MoZrS4 (P-6m2), neutral point defect Va_S (next to 3 Mo), 24-atom cell, from the pure elements by PET-MAD-S 1.6 (machine-learned potential) (remark: doubtful: it includes the strain energy of another functional's geometry) -> energy of formation 3.3 eV